Calculated properties

formula  space group  case  method  density of states within about 0.4 eV of the Fermi level [states/eV per atom]
LaCuZnGa2  I-4m2  neutral Cu-on-Ga antisite, 25-atom cell  DFT-LDA  0.494